According to HSEsol, an isolated sheet of CrGeTe3 has a CBM depth below vacuum of 4.28 eV.
According to PBE, an isolated sheet of ordered Hf0.5Zr0.5Se2 has a CBM depth below vacuum of 5.08 eV.
At the PBE level, an isolated sheet of CdBr2 (on the lattice of CdCl2) shows a CBM depth below vacuum of 3.82 eV.
At the PBEsol+D3(BJ) level, an isolated sheet of BN shows a CBM depth below vacuum of 1.49 eV.
At the TPSS level, a sheet of PbI2 (+2% biaxial strain in its plane) shows a CBM depth below vacuum of 4.01 eV.
According to WC, a sheet of TiSnS4 (on the lattice of ZrSnS4) has a CBM depth below vacuum of 6.40 eV.
According to RPBE, an isolated sheet of PtSe2 (-2% biaxial strain in its plane) has a CBM depth below vacuum of 4.18 eV.
According to r2SCAN+rVV10, an isolated sheet of Bi2As2SeTe2S3 (remark: doubtful) has a CBM depth below vacuum of 4.87 eV.
At the LDA level, an isolated sheet of WMoS2Se2 (+1.5% biaxial strain in its plane) shows a CBM depth below vacuum of 4.37 eV.
According to PBE+rVV10L, an isolated sheet of ordered TiCl1.5Br1.5 (+2% biaxial strain in its plane) (remark: doubtful) has a CBM depth below vacuum of 4.98 eV.
At the HSE06@PBE level, an isolated sheet of Sn3MgO4 (remark: doubtful) shows a CBM depth below vacuum of 2.52 eV.
At the PBEsol level, an isolated sheet of MoW3Se6Te2 (+2% uniaxial strain in its plane, at right angles to a shortest lattice vector) (remark: doubtful) shows a CBM depth below vacuum of 3.51 eV.
At the r2SCAN level, an isolated sheet of In2GaBi3S9 (remark: doubtful) shows a CBM depth below vacuum of 4.76 eV.
According to r2SCAN+rVV10, an isolated sheet of ordered PbS0.5Se0.5 (remark: doubtful) has a CBM depth below vacuum of 2.69 eV.
At the HSE06@PBE level, a sheet of SnPbSSe (+0.75% biaxial strain in its plane) (remark: doubtful) shows a CBM depth below vacuum of 2.63 eV.
At the PBE+D3(BJ) level, a sheet of Al4TeSe2S (+4% uniaxial strain in its plane, at right angles to a shortest lattice vector) (remark: doubtful) shows a CBM depth below vacuum of 3.86 eV.
At the LDA level, an isolated sheet of SnSSe (remark: doubtful) shows a CBM depth below vacuum of 5.58 eV.
According to PBEsol, an isolated sheet of MoSe2 (+0.5% biaxial strain in its plane) has a CBM depth below vacuum of 3.87 eV.
According to HSE06@PBE, a sheet of WSSe (remark: doubtful) has a CBM depth below vacuum of 2.87 eV.
According to PBE, an isolated sheet of GeSb2Se2Te2 (remark: doubtful) has a CBM depth below vacuum of 5.04 eV.
According to HSE06, a sheet of Sb4S3Se3 has a CBM depth below vacuum of 4.98 eV.
According to PBEsol, an isolated sheet of Pt4S5Te2Se (remark: doubtful) has a CBM depth below vacuum of 4.19 eV.
According to LDA, an isolated sheet of GeSb2Te4 (remark: doubtful) has a CBM depth below vacuum of 5.04 eV.
According to BLYP+D3, an isolated sheet of Sb2S3 (-1% biaxial strain in its plane) has a CBM depth below vacuum of 4.59 eV.
At the PBE+D3 level, an isolated sheet of H2ZnO2 (+2% biaxial strain in its plane) shows a CBM depth below vacuum of 1.28 eV.
At the r2SCAN level, an isolated sheet of VSSe (on the lattice of MoSSe) shows a CBM depth below vacuum of 5.46 eV.
According to HSE06, a sheet of Sn3GeS8 (+2% uniaxial strain along a shortest lattice vector) has a CBM depth below vacuum of 5.28 eV.
According to HSE06@PBE, an isolated sheet of Ga6Te3Se2S (remark: doubtful) has a CBM depth below vacuum of 3.81 eV.
According to PBE+D3(BJ), an isolated sheet of SnGeSeTe (+0.8% uniaxial strain in its plane, at right angles to a shortest lattice vector) (remark: doubtful) has a CBM depth below vacuum of 3.48 eV.
At the HSE06@PBE level, an isolated sheet of SnBiSbS4 (remark: doubtful) shows a CBM depth below vacuum of 5.13 eV.
At the PBE level, an isolated sheet of GeS (remark: doubtful: it relaxed to a cell whose proportions differ from the given one's by over 8%) shows a CBM depth below vacuum of 3.34 eV.
At the HSE06 level, an isolated sheet of PbSnO2 (-0.75% uniaxial strain along a shortest lattice vector) (remark: doubtful) shows a CBM depth below vacuum of 3.01 eV.